{"compound": "w-CoO(0001) with a bridging OH density of 5.7 × 10¹⁴ cm⁻² (Co native oxide model)", "system": "ethanol adsorbed, supercell area of 1.40 nm²", "method": "r2SCAN+rVV10", "remark": "includes a rearrangement of the surface", "shortest adsorbate–surface O–Co distance (O of the adsorbate, Co of the surface) [Å]": 1.99, "shortest adsorbate–surface H–O distance (H of the adsorbate, O of the surface) [Å]": 1.47, "maximum fractional increase in the molecule's O-H bond length upon adsorption [%]": 8, "net molecular charge in the adsorbed state (Bader partitioning) [e]": 0.01}